First-principles data

When In$_6$PNAs$_2$Sb$_2$ (Cm, no. 8) (applied [100]–[010] shear of +3.6%) is calculated with DFT-LDA, the calculated VBM–CBM gap is 0.0 eV.
When a two-dimensional (2D) nanosheet of CoIrCl$_6$ (in-plane strain: +2.25%, biaxial) is calculated with DFT-LDA, the ionization energy is 6.4 eV.